Compound  Symmetry  System  Method  Result
Ta3SiC4  P-43m  +3% uniaxial strain along [001], other dimensions held  r²SCAN  density of electronic states g(E) within roughly 0.2 eV on either side of the Fermi level 0.525 states/eV per atom; strain energy 11.00 meV/atom; uniaxial normal stress (compression negative) 8.862 GPa
simple cubic silicon  -  -  PW91+SOC  density of electronic states g(E) within roughly 0.2 eV on either side of the Fermi level 0.432 states/eV per atom; mean Fermi speed 12.97 10⁵ m/s
Pt-Cu compound PtCu  No. 59  -  GGA-PBEsol  density of electronic states g(E) within roughly 0.2 eV on either side of the Fermi level 0.798 states/eV per atom; mean Fermi speed 3.545 10⁵ m/s; directionally averaged bare plasma frequency 5.531 eV; directionally averaged resistivity–mean free path product 8.094 10⁻¹⁶ Ω m²
Nb-Ru compound NbRu  No. 123  -  r²SCAN  density of electronic states g(E) within roughly 0.2 eV on either side of the Fermi level 1.067 states/eV per atom; mean Fermi speed 4.975 10⁵ m/s